DFT results

r2SCAN molecular dynamics gives one impact of a neutral 50 eV Ar atom on pristine W(110) (target at 0 K, bombarded at 30° to the normal, line of incidence 1.73 and 0.96 Å from two W atoms in the top surface plane) (remark: one trajectory, not a mean) a residual kinetic energy of the retained atoms when the run ends at 568 fs of 6.24 eV, an increase in potential energy at the end of the 568 fs run of 6.91 eV and an energy extracted by the damping forces emulating the rest of the solid over the whole 568 fs run of 16.74 eV.